Calculated properties

compound	symmetry	functional	powder d_eff [pm/V]	largest nonlinear optical coefficient d with fundamental and second harmonic polarised in the same direction [pm/V]	Miller's ratio [pm/V]
Sr2B5O9(OH)·H2O	P1	r²SCAN	0.85	1.20	0.194
BiGa3(BO3)4	R32	r²SCAN	2.53	3.67	0.127
SrCaLaBiO6	Pc	r²SCAN	1.75	2.62	0.055
CuAu-type In0.5Ga0.5P	-	r²SCAN	48.6	66.4	0.075